Calculated properties

formula  symmetry  system  functional  remark  result
3C-SiC  F-43m  Sn on Si's site, neutral, 1e20 defects/cm³, 300 K, relaxation-time approximation  PBEsol (partly with r2SCAN force constants) + T-matrix and Boltzmann transport  the same calculation in r2SCAN missed its lab check; may not be converged in the phonon mesh; from a small supercell, whose images affect the defect strongly  vibrational frequency below which modes carry 50% of the phonon heat flux 3.0 THz; phonon MFP at 50% thermal conductivity accumulation 350 nm
added oxygen atom in amorphous Ta50N32O18  -  one supercell, highest-energy transition state of the easiest percolating path, with Ta atoms at 1.99, 2.02 and 2.08 Å  r2SCAN meta-GGA  a learned potential made the glass  partial charge on oxygen from Bader analysis -1.32 e; estimated oxygen partial volume v_O 11.1 Å^3; largest displacement of any host atom (here Ta) 0.43 angstrom
S in place of one Ni atom in the top plane of the Ni-terminated δ-Ni2Si(100) surface  -  axes b < a < c, S relaxes off the site  RPBE on rescaled rev-vdW-DF2 geometries  the same calculation in rev-vdW-DF2 missed its lab check on pure metals; the clean slab may be magnetic; run without spin, though it may be magnetic; metastable, as the impurity lies lower away from the site  substitution energy E_sub with μ_S = E(H2S) − E(H2) in the gas phase and μ_Ni from FM bulk Ni -0.37 eV
fluorinated hexagonal wurtzite (P6_3mc) ZnO(10-10) with 11.9 F/nm²  -  reaction Zn* + F* + SiI4(g) → ZnI* + SiFI3(g) at a top Zn atom (originally bonded to 4 F and 1 O), surface area of 1.34 nm² per cell  RPBE//r2SCAN+rVV10  not checked against measurements; the surface is metastable, as it has a lower form  ΔE_uptake of the ligand -1.01 eV
oxygen vacancy near the a-HfO2/a-InGa3Zn2O8 interface  -  a-HfO2 side, 2.0 Å from interface 1, local coordination 3 Hf + 1 Zn  HSE06 hybrid DFT  one site in one model; one charge is only metastable; a charge may be bound only by the small cell; this method missed its lab check; includes rebonding  optical (vertical) transition level ε_opt(0→+1) with respect to the valence band maximum of amorphous InGa3Zn2O8 2.75 eV; E(q = +1, geometry of q = 0) − E(q = +1, relaxed geometry) 1.31 eV; ΔQ between the relaxed geometries of charge states +1 and 0 10.5 amu^½ Å
wurtzite GaN  P63mc  interstitial Fe, charge +1, spin 3/2, about C3v symmetry, nucleus: Fe with 3 N at 2.11 Å and 6 Ga at 2.29 to 2.53 Å, part of the defect and with the most spin  r2SCAN on HSE06 geometries  -  N↑ − N↓ in the atom's Voronoi cell 2.724 electrons
initially unpassivated, dimerized germanium (100) in the buckled p(2×2) structure, after adsorbing 6.3 nitrogen atoms per nm²  -  reaction N(g) → N(surface), surface area of 1.28 nm² per cell  rev-vdW-DF2//r2SCAN+rVV10  r2SCAN+rVV10 missed its lab check on metals; a rebuilt layer, which a real surface needn't reach  cumulative average reaction energy up to this coverage, starting from zero -4.99 eV
the reactant complex of the gas-phase abstraction Ru(chd)(CO)3 + H → Ru(cyclo[CH2CHCHCHCHCH])(CO)3 + H2  -  doublet; chd: 1,3-cyclohexadiene  r2SCAN-D4//ωB97X-D3(BJ)  not checked against measurements  298 K enthalpy referenced to the isolated reactants -101.7 kJ mol⁻¹
m-ZrO2(-111) with 4.5 bridging OH nm⁻², after F substitution of 3.0 OH nm⁻²  -  reaction OH(surface) + HF(g) → F(surface) + H2O(g), surface area of 1.33 nm² per cell  rev-vdW-DF2//r2SCAN+rVV10  not checked against measurements  cumulative average reaction energy up to this coverage, starting from zero -0.49 eV; avg. reaction energy, initial coverage 1.5 nm⁻², final coverage as stated -0.46 eV
isolated neutral As–Pb atom pair  -  spin treatment: unrestricted, state: lowest found  scalar-relativistic r2SCAN  -  S² expectation value at an internuclear distance of 0.35 Å 0.76; S² expectation value at an internuclear distance of 0.4 Å 1.76; S² expectation value at an internuclear distance of 0.45 Å 3.76; S² expectation value at an internuclear distance of 0.5 Å 3.76; S² expectation value at an internuclear distance of 0.6 Å 3.76; S² expectation value at an internuclear distance of 0.7 Å 0.77
bare non-crystalline InGaZnO4  -  C atom (bonded to 2 H, C and Ga; one of 2 alike) of intact adsorbed GaEt3, coverage 0.86 × 10¹⁴ cm⁻²  r2SCAN on r2SCAN+rVV10 geometries  one small patch, and a learned potential made the glass; partly dissociated, with a bond stretched by over 18%; at best metastable, as a reacted form is lower  initial-state Bader charge of C (no core hole) -0.35 e; Bader charge on core-ionised C, counting the hole's positive charge -1.20 e; increase in the adsorbate's Bader electron population with the core hole (an overestimate of the charge transfer) 0.14; range of initial-state C 1s core-level shifts among like atoms (max − min) 0.32 eV
SiH3(NiPr2) on an otherwise clean W(110) surface  -  adsorbed as the whole molecule, 0.88 per square nanometre  rev-vdW-DF2  partly dissociated, with a bond stretched by over 18%; at best metastable, as a reacted form is lower in r2SCAN+rVV10  min. d(Si–W), adsorbate Si to surface W 2.50 angstrom
BF3 adsorbate on Si(110) with a complete Si–H termination layer  -  adsorbed as the whole molecule, 0.80 per square nanometre  rev-vdW-DF2//r2SCAN+rVV10  not checked against measurements  adsorbate binding energy Eb (more negative = stronger binding) -0.16 eV
PH3* ⟶ PH2* + H* at the Si-terminated (011) facet of IrSi (lattice constants b < a < c)  -  -  optB88-vdW//rev-vdW-DF2  not checked against measurements  reaction energy E_rxn, non-interacting separate adsorbates -0.50 eV
Ba/Nb co-doped tetragonal ZrO2 (P42/nmc) with 3.12% Ba and 6.25% Nb on the cation sites  -  zero external stress, random alloy modelled by one Zr29Nb2BaO64 SQS  DFT (PBEsol)  not checked against measurements; the tetragonal cell is distorted, and is tetragonal only on average  shortest axis of the pseudocubic unit cell 5.091 angstrom; bpc (apc ≤ bpc ≤ cpc) 5.106 angstrom; largest pseudocubic lattice parameter 5.211 angstrom
*CH3CH(C)NCHC → *CH3C(C)NCHC + *H over Ni(111)  -  -  harmonic transition-state theory on r2SCAN+rVV10//rev-vdW-DF2  the same calculation in rev-vdW-DF2 missed its lab check on barriers  log10 of the rate constant of the forward reaction in s⁻¹ at 200 °C 9.6; log10 of the rate constant of the forward reaction in s⁻¹ at 300 °C 10.2; log10 of the rate constant of the forward reaction in s⁻¹ at 400 °C 10.7; log10 of the site-normalized backward rate constant in s⁻¹ at unit coverages, 300 °C 3.6